According to rev-vdW-DF2, Hf(NH3)Br3* → Hf(NH2)Br3* + H* on Hf/N-terminated HfN(100) (remark: the barrier may be too low, as DFT didn't follow the whole path) has a N-H distance in the transition state (breaking bond) of 1.29 Å, a magnitude of the transition state's imaginary frequency (rigid slab) of 1162 cm-1, a net Bader charge on the adsorbate in the transition state of -0.74 e and a zero-point correction to the forward barrier of -0.17 eV.